Calculated properties

formula & system & theory & remark & result \\
\hline
Zn on Mo's site in free-standing monolayer 2H-MoTe2 & - & rev-vdW-DF2 & a lower bound, as the guest's own compounds aren't counted; not checked against measurements & Mo-rich formation energy for charge state q = 0, with zinc supplied from its hcp metal 3.28 eV; Te-rich formation energy for charge state q = 0, with zinc supplied from its hcp metal 2.75 eV \\
the gas-phase dissociation GeMe3(Me-amd)⁺ → GeMe3⁺ + Me-amd & Me-amd: N,N'-dimethylacetamidinato & ωB97M-V//ωB97X-D3(BJ) & not checked against measurements & ΔE of dissociation at 0 K 2.44 eV \\
amorphous HfO₂ film on amorphous In₃GaZn₂O₈ & In atom (bonded to 5 O at 2.05 to 2.20 Å; 5.2 Å into the amorphous In3GaZn2O8 from the interface) in a stack & HSE06 ΔSCF & atoms' shifts narrowly missed their lab check; one small model of the interface & ΔEB(In 3d) referenced to the average line position inside the a-In₃GaZn₂O₈ layer -0.11 eV \\
the gas-phase ion-pair formation e⁻ + GaO(OH) → GaO⁺ + OH⁻ + e⁻ & - & PBE0-D3(BJ)//ωB97X-D3(BJ) & not checked against measurements & thermochemical onset at 0 K 11.80 eV \\
otherwise uncovered silicon (001) surface with 2×1 periodicity & reaction CH3* + H* → CH4(g) (recombinative desorption) at the two atoms of one dimer (Si-CH3 and Ge-H), 2.36 nm² supercell & transition-state theory on r²SCAN+rVV10 & this method missed its lab check on barriers; a higher saddle may lie on the way; other bonds change too; the surface rearranged as it relaxed & log10 of the rate constant in s⁻¹ at 400 °C -3.5; log10 of the rate constant in s⁻¹ at 600 °C 0.5; log10 of the rate constant in s⁻¹ at 800 °C 2.9; log10 of the rate constant in s⁻¹ at 1000 °C 4.6 \\
Sb_Si at the CoSi₂(111) (Si-terminated)/TaN(0001) (WC-type, N-terminated) coincidence interface & 0.86 nm² of interface per solute atom, surface cell ratio 7:12, relative rotation 10.9°, residual TaN strain -2.2% / -2.2% & RPBE & the same calculation in r2SCAN missed its lab check; an idealized interface, with no sites tried inside the TaN; a lower structure may exist; the clean interface may be only metastable; the conductor would break within itself first; the fracture surfaces are metastable & change in Griffith work of interfacial separation per solute atom (Rice-Wang, negative if embrittling), solute on the TaN fracture surface -0.38 eV \\
In₂O₃ with an amorphous structure & O atom (bonded to 4 In at 2.10 to 2.27 Å), pristine structure from quench run 3 & HSE06 on r²SCAN geometries & such values missed their lab check; a learned potential made the glass & ¹⁷O NMR quadrupolar coupling parameter C_Q 2.38 MHz \\
Ru(0001) (clean surface) & reaction C6H17N2Si* + H2O → SiMe2(NMe2)2 + OH* at a full inhibitor layer of bis(dimethylamino)dimethylsilane (bound by SiMe2(NMe2)2 → SiC6H17N2* + ½ H2; 1.9 per nm²), surface cell area 1.57 nm² & r²SCAN+rVV10 & the reference surface relaxed to a lower form & zero-point energy difference between the transition state and the separated reactants -0.08 eV \\
wurtzite AlN with Gd on 16.7% of the cation sites & (0001) film at -3% biaxial strain, one quasi-random Al40Gd8N48 cell, uniform polarization reversal through the layered hexagonal structure & LDA & - & Ps along c (ΔP/2) 138.3 μC/cm² \\
a-Al₂O₃ slab with 7.2 surface OH per nm² & reaction [C4H10O3Si]H* + MoO2Cl2 → [C4H10O3Si]MoO2Cl* + HCl at a full inhibitor layer of butyltrihydroxysilane (bound by Si(nBu)(OH)3 + OH* → SiC4H11O3* + H2O; 3.6 per nm²), surface cell area 1.11 nm² & optB88-vdW//r²SCAN+rVV10 & not checked against measurements; one patch of a glass that a learned potential made; the slab has a lower form & E(separated products) − E(separated reactants) -0.14 eV \\
C(CHCH₃)CHCHCHCHCH ring adsorbed on Mo(321) & - & optB88-vdW//rev-vdW-DF2 & the same calculation in rev-vdW-DF2 missed its lab check & energy of formation from CH₄(g) and H₂(g) 4.83 eV \\
clean (1̄11) surface of monoclinic HfO₂ & ordered monolayer of the thiol C10H5F17S (R-SH → RS* + H*, R = 1H,1H,2H,2H-perfluorodecyl, H* on a surface anion), 1-molecule cell, 2.29 molecules/nm² & optB88-vdW on rev-vdW-DF2 geometries & this kind of calculation missed its lab check; such changes were mostly too negative & Φ_coated − Φ_uncoated (step in E_vac at zero band bending) -0.39 eV \\
amorphous indium zinc oxide with an atomic In:Zn ratio of 1:1 & O atom (neighbours Zn at 1.99 Å (which has 4 O), Zn at 2.07 Å (4 O), In at 2.18 Å (6 O), In at 2.26 Å (4 O); 2.71 Å from the defect) at an O vacancy (charge +1; the missing O was bonded to 2 In and 1 Zn; nearest metals In at 2.0 Å, Zn at 2.1 Å, In at 2.2 Å, In at 3.1 Å and In at 3.3 Å) & HSE06 on r²SCAN geometries & a learned potential made the glass; it may ionize in a larger cell; this form is never the stable one in HSE06 & Ns↑ − Ns↓ in the atom's PAW sphere 0.006 electrons; p spin population ρp inside the atom's PAW sphere 0.057 electrons \\
bare Mo(110) versus β-Si3N4(0001) with 6.0 OH and 6.0 NH per nm² & initial uptake of MoCl5 after the inhibitor 3-hexyne (100 Pa; a layer with a one-molecule gap in each cell wherever it stays), precursor at 10 Pa & transition-state theory on optB88-vdW//r²SCAN+rVV10 (no better than guessing on published processes) & r2SCAN+rVV10 missed its lab check on sticking probabilities; first steps on ideal surfaces, not a film's selectivity; the slab has a lower form; this approach missed its lab check on selectivity; uptake on Mo(110) may be too high; uptake on hydroxylated Si3N4 may be too high & log₁₀ of the uptake selectivity ratio, Mo(110) over hydroxylated Si₃N₄, at 400 °C 4.2; log₁₀ of the uptake selectivity ratio, Mo(110) over hydroxylated Si₃N₄, at 550 °C 4.2 \\
bare W(110) & C atom (in C5MoO5; bonded to O and Mo, and to 3 W of the surface; one of 2 alike) of reacted Mo(CO)6 (split into C5MoO5 (on W) and CO (on W)), coverage 0.88 per nm² & RPBE ΔSCF on r²SCAN+rVV10 geometries & not checked against measurements; other products may be lower & chemical shift ΔEb of the C 1s photoelectron line after adding the work function of the surface without adsorbates, taking C attached to O and Mo in gas-phase Mo hexacarbonyl as zero -3.93 eV \\
NH3 adsorbed on bare Co(0001) & coverage 1.19 per nm², intact & rev-vdW-DF2 & - & shortest N(adsorbate)-Co(surface) bond length 2.08 angstrom \\